First-principles data

Pca2_1 HfO₂ (001) slab in vacuum (6 cation layers), polar axis: c, cell area: 26 Å², positive face: N replaces O, negative face: H⁺ added, 1 of each per cell by PBEsol on r2SCAN+rVV10 geometries (remark: not checked against measurements) -> surface energy σ (mean of both faces, relative to the crystal and free NH3 and H2O at 0 K) 2.3 J m-2, E_rel w.r.t. bulk monoclinic P21/c, NH₃(g) and H₂O(g) at 0 K 693.4 meV per cation, energy of the uncleaved crystal above the bulk monoclinic phase (space group P21/c) 60.0 meV per cation
Pca2_1 Hf₀.₅Zr₀.₅O₂ (100) slab in vacuum (6 cation layers), polar along c, Hf and Zr ordered in alternate layers, after adsorption of 1 HF on each face of the 26 Å² cell by PBEsol on r2SCAN+rVV10 geometries (remark: not checked against measurements) -> surface energy σ (mean of both faces, relative to the crystal and free HF at 0 K) 0.1 J m-2, relative energy (references: bulk monoclinic P21/c and free HF, 0 K) 78.8 meV per cation, energy of the uncleaved crystal above the bulk monoclinic phase (space group P21/c) 55.2 meV per cation, average adsorption energy E_ads per HF molecule, referenced to the clean slab (negative if favourable) -2.316 eV
a free-standing (111) film of 5 cation layers cut from non-polar orthorhombic (Pbcn) ZrO2, indexed on a 5.0 × 5.6 × 5.2 Å cell, bare by one-shot HSE06 on r2SCAN+rVV10 orbitals and geometries (remark: not checked against measurements; the Pbcn crystal isn't quite a minimum; it may have no barrier to the lower form; only metastable) -> surface energy σ (mean of both faces) 1.2 J m-2, energy difference E − Em (m: bulk monoclinic P21/c phase) 475.5 meV per cation